With RPBE, we obtain for nitrogen diffusing interstitially in Mo (path: the lowest for long-range travel) (remark: the same calculation in PBEsol missed its lab check) a lowest principal value of the elastic dipole difference, saddle point minus orientation-averaged ground state (positive = expansive) of -1.7 eV, a second-largest eigenvalue of the migration dipole tensor P_sad − ⟨Pgs⟩, ground state averaged over its orientations, positive sign for dilation of 4.7 eV and a ΔP_max, largest principal elastic dipole of the transition state after subtracting the orientation-averaged ground-state dipole (positive for dilatation of the crystal) of 4.7 eV.
Calculations on an In atom (bonded to 5 O; 3.78 Å from the defect) at an O vacancy holding one H (charge +1; as H on metal; the missing O was bonded to 1 In, 1 Ga and 1 Zn; nearest metals Ga at 1.8 Å, Zn at 2.1 Å, In at 2.4 Å, Zn at 3.0 Å and Ga at 3.5 Å) in non-crystalline InGaZnO4 with DFT-r2SCAN (remark: not checked against measurements; a learned potential made the glass; includes a lasting rearrangement of the glass; without the cell's charged background, about 0.2 eV higher per unit of positive charge; with the core hole its sign may differ) yield an initial-state In 1s core-level shift (CLS) from the mean In binding energy in the defect-free film of 0.06 eV and an initial-state indium 1s core-electron binding energy minus that of the same atom without the defect of 0.09 eV.
With harmonic transition-state theory on r2SCAN+rVV10//rev-vdW-DF2, we obtain for the O-transfer step from adsorbed HCO to the Ru(0001) surface, HCO* → CH* + O* (remark: the same calculation in rev-vdW-DF2 missed its lab check on barriers) a base-10 logarithm of the forward reaction rate constant in s⁻¹ at 200 °C of 3.9, a base-10 logarithm of the forward reaction rate constant in s⁻¹ at 300 °C of 5.5, a base-10 logarithm of the forward reaction rate constant in s⁻¹ at 400 °C of 6.6 and a log10 of the site-normalized backward rate constant in s⁻¹ at unit coverages, 300 °C of -7.6.
Calculations on F on O's site next to F on O's site in α-quartz SiO2 (P3221) (charge 0) with DFT-r2SCAN yield a Bader partial charge q on one silicon atom lying 1.2 Å from the defect center of 2.42 e, a mean Bader charge per atom for 2 O atoms lying 2.2 Å from the defect center of -1.61 e, a net Bader charge of one silicon atom located 3.1 Å from the center of the defect, for the lower-valued of 2 kinds of site there of 2.48 e, a Bader charge of one Si atom 3.1 Å from the defect center (higher value of the 2 types at that distance) of 3.24 e, a mean Bader charge per atom for 3 O atoms lying 3.4 Å from the defect center of -1.61 e and a Bader partial charge q on one oxygen atom lying 3.6 Å from the defect center of -1.62 e.
Calculations on TiCl4 on clean monoclinic HfO2(001) (coverage 0.95 per nm², reacted: split into TiCl3 (on Hf and O) and Cl (on Hf), 1 Ti-Cl bond opened) with ωB97M-V//r2SCAN+rVV10 (remark: not checked against measurements; the surface is metastable, as it has a lower form; other products may be lower) yield an E_ads for reactive adsorption from the gas phase (negative if exothermic) of -4.41 eV.
Calculations on the gas-phase reaction MoCl6 + NH3 → MoCl5(NH2) + HCl with transition-state theory on PBE0-D3(BJ) (remark: not checked against measurements; the barrier from the reactants' complex may be much higher) yield a base-10 logarithm of the per-molecule reaction rate in s⁻¹ at 200 °C and p(co-reactant) = 100 Pa of -1.9, a base-10 logarithm of the per-molecule reaction rate in s⁻¹ at 300 °C and p(co-reactant) = 100 Pa of -1.0 and a base-10 logarithm of the per-molecule reaction rate in s⁻¹ at 400 °C and p(co-reactant) = 100 Pa of -0.3.
Calculations on an indium-for-carbon substitution in 4H-SiC (polytype 4H, h-type C site, defect charge +2, unpaired electrons: 3, carrier scattering omitted, 1E20 defects/cm3, temperature 300 K, relaxation-time approx.) with r2SCAN + T-matrix and Boltzmann transport (remark: this method missed its lab check on dopants that give free carriers; the defect's scattering is probably a little low; leaves out scattering by the defect's spin or reorientation) yield an upper cutoff frequency for 50% of the cumulative phonon thermal conductivity of 4.4 THz and a phonon mean free path ℓ at which the normalised accumulated κ is 50% of 250 nm.
With r2SCAN+rVV10, we obtain for a free-standing (110) film of 10 cation layers cut from monoclinic (P21/c) Hf0.5Zr0.5O2 (Hf and Zr in alternate planes, bare) (remark: not checked against measurements) an ECN of cation layer 1 from the higher-vacuum-level face of 5.3, an ECN of cation layer 2 from the higher-vacuum-level face of 6.5, an ECN of cation layer 3 from the higher-vacuum-level face of 6.7, an ECN of cation layer 4 from the higher-vacuum-level face of 6.7, an ECN of cation layer 5 from the higher-vacuum-level face of 6.8 and an ECN of cation layer 6 from the higher-vacuum-level face of 6.7.
Calculations on interstitial Sc in diamond cubic Si (Fd-3m) (charge +2, spin 1/2, about C3v symmetry, nucleus: Si with 4 Si at 2.33 to 2.48 Å and 1 Sc at 2.49 Å, 2.49 Å from the atom with the most spin) with r2SCAN on HSE06 geometries yield an atomic spin population (Voronoi partitioning) of 0.023 electrons.
With ωB97M-V/C-PCM//B3LYP-D4, we obtain for the SiF3-SnH3 + HO2⁻ reaction in aqueous solution (Si–Sn bond oxidation, SiGeSn cluster model) (microsolvated by 3 additional H2O, etchant at 1 M, multistep oxidative route, not the lowest identified) (remark: this method missed its lab check; rough, as a constrained structure stands in for a saddle) an activation free energy at 25 °C (largest rise from the reactants or any earlier minimum) of 48.1 kJ/mol.
Calculations on the Mo-O pair (Mo on Al's site and interstitial O) in CuAl2 (I4/mcm) (θ phase structure, 96-site supercell, 3.68 Å apart, sharing 1 host neighbour, O beside 4 Al) with DFT-r2SCAN (remark: not checked against measurements; the interaction reaches far, so further shells and periodic images may matter) yield a binding energy (positive for attraction) of 0.259 eV.